Calculations on PbSn3S4 (R3) (no spin) with r2SCAN+rVV10 yield a density ρ of 5.50 g/cm3 and a cohesive energy Ec of 3.74 eV per atom.

With r2SCAN+rVV10, we obtain for La2ZnNiS5 (Pnma) a max. atomic moment of 1.45 μB, a μ_0M_s of 0.00 T and an energy of the lowest non-ferromagnetic order relative to the ferromagnetic state of -10 meV per magnetic atom.

Calculations on a (10-10) slab of Hg3Cd4Te6I2 (P3m1) with r2SCAN+rVV10 (remark: may be polar) yield a specific surface energy of 0.3 J m⁻².

Calculations on ReBr2Cl2 (Fdd2) with r2SCAN+rVV10 yield a density ρ of 5.64 g/cm3, a decomposition energy (negative if stable) of 74 meV/atom and a cohesive energy Ec of 3.29 eV per atom.

Calculations on Zn2AuInO4 (R3m) with r²SCAN yield a density ρ of 7.95 g/cm3, a decomposition energy (negative if stable) of 10 meV/atom and a cohesive energy Ec of 3.92 eV per atom.

With r²SCAN, we obtain for Ni3Pd2Cu (P4/mmm) a density ρ of 10.22 g/cm3, a decomposition energy (negative if stable) of 53 meV/atom, a cohesive energy Ec of 4.34 eV per atom and an electronic DOS g(EF) of 0.95 per eV per atom.

With the RPA on formation and cohesion (on r2SCAN's orbitals), we obtain for Sc4SnO (C2/c) a RPA atomization energy per atom of 4.86 eV per atom.

With r²SCAN, we obtain for GeMoO4 (P21/c) a density ρ of 6.41 g/cm3, a decomposition energy (negative if stable) of 55 meV/atom and a cohesive energy Ec of 5.39 eV per atom.